Simulation summary

Ga3AlP2As2 (#25), under 1 GPa by HSE06 hybrid DFT → atomic volume 21.4 Å³ per atom